DFT results

Task: estimate the r2SCAN+rVV10 result for a free-standing (110) film of 2 cation layers cut from rutile (P42/mnm) TiO2 (bare) (remark: not checked against measurements; these methods wrongly put other TiO2 phases below rutile).
Answer: ΔE vs. bulk rutile (P42/mnm) 429.6 meV per cation